First-principles data

Task: estimate the r²SCAN result for BaCl2·2H2O (space group P4/nmm).
Answer: formation energy -1.66 eV/atom
Measurements on BaCl2(H2O)2 (P21/c) find a formation enthalpy of -1461.7 kJ/mol (298.15 K).

Task: estimate the r²SCAN result for W7Os3B2C6 (space group P-6m2).
Answer: formation energy -0.14 eV/atom

Task: estimate the r²SCAN result for CoFe2Mn (space group Fm-3m).
Answer: formation energy 0.04 eV/atom

Q: What does r²SCAN+rVV10 give for FeMnKP2 (space group P4_2/mmc)?
A: The formation energy is -0.58 eV/atom.

Task: estimate the r²SCAN result for VTaN3 (space group Pnma).
Answer: formation energy -1.06 eV/atom

Task: estimate the r²SCAN+D4 result for YTeI (space group C2/m).
Answer: formation energy -1.64 eV/atom

Task: estimate the PBEsol result for CoMoB (space group Pnma).
Answer: formation energy -0.51 eV/atom

Task: estimate the r²SCAN+U result for KTi(SO4)2 (space group C2/m).
Answer: formation energy -2.13 eV/atom

Task: estimate the r²SCAN result for CuLuSbF (space group P4/nmm).
Answer: formation energy -1.70 eV/atom

Q: What does r²SCAN+U give for CrCd2O4 (space group Fd-3m)?
A: The formation energy is -1.55 eV/atom.

Q: What does r²SCAN give for trigonal strontium digermanide?
A: The formation energy is -0.58 eV/atom.

Q: What does r²SCAN give for MnPbBaO4 (space group I4mm)?
A: The formation energy is -2.10 eV/atom.

Task: estimate the r²SCAN+rVV10 result for Gd3CNF2 (space group P-3m1).
Answer: formation energy -2.34 eV/atom

Q: What does r²SCAN+rVV10 give for SrBaI4 (space group P2/m)?
A: The formation energy is -1.96 eV/atom.

Q: What does r²SCAN+rVV10 give for NaKSb2O6 (space group I-42m)?
A: The formation energy is -1.76 eV/atom.

Q: What does PBE give for Ba9Ag2S8 (space group R-3m)?
A: The formation energy is -1.82 eV/atom.

Q: What does r²SCAN+U give for MnBiF8 (space group C2/m)?
A: The formation energy is -2.25 eV/atom.

Q: What does r²SCAN+rVV10 give for La2NaCsO4 (space group P2_1)?
A: The formation energy is -2.80 eV/atom.

Q: What does HSE06 give for Tl2TiF6 (space group P-3m1)?
A: The formation energy is -2.89 eV/atom.

Q: What does optB86b-vdW give for PdK2S2 (space group Immm)?
A: The formation energy is -1.00 eV/atom.

Task: estimate the PBE result for cubic antiperovskite manganese antimony nitride.
Answer: formation energy -0.11 eV/atom

Q: What does r²SCAN+U give for Mo2VAlO6 (space group R-3)?
A: The formation energy is -2.42 eV/atom.

Q: What does PBE+D3 give for Si2H4Cl3 (space group P1)?
A: The formation energy is -0.45 eV/atom.

Task: estimate the r²SCAN result for Hf5Mg2O12 (space group P1).
Answer: formation energy -3.59 eV/atom